Crystal, System, Method, Remark, Nuclear quadrupole coupling constant C_Q of ¹⁷O [MHz], Quadrupolar asymmetry parameter ηQ
amorphous form of InGaZnO4, "O atom (bonded to 1 In, 1 Ga and 1 Zn; 2.50 Å from the defect) at an O vacancy holding two H (charge 0; as two H on metals; the missing O was bonded to 2 In, 1 Ga and 1 Zn; nearest metals In at 2.1 Å, Zn at 2.2 Å, Ga at 2.3 Å, In at 2.6 Å and Zn at 3.0 Å)", r²SCAN, such values missed their lab check; a learned potential made the glass, 3.93, 0.28